Crystal; System; Method; Remark; Dopant segregation energy with respect to the film centre (negative if favourable) [eV per N]
a free-standing (100) film of 6 cation layers cut from polar orthorhombic (Pca21) Hf0.5Zr0.5O2; polar axis c, Hf and Zr in alternate planes, 1×2 cell, bare, doped with 2 N for O and 1 O vacancy per 51 Å² cell, dopants in the second cation layer at the face with the lower vacuum level before doping; r2SCAN+rVV10; "this method missed its lab check; the doped film is only metastable with the dopants in the middle"; -0.199
freestanding HfO2 membrane with (001) faces and 6 cation layers, derived from the polar oIII polymorph (Pca2_1); polar axis c, 1×2 cell, with 2 × (OH⁻ added on the positive face and H⁺ added on the negative face), doped with 1 N for O and 1 F for O per 52 Å² cell, dopants in the outermost cation layer at the polarization's positive face; r2SCAN on r2SCAN+rVV10 geometries; "the same calculation in r2SCAN+rVV10 missed its lab check; includes a lasting rearrangement of the host"; -1.132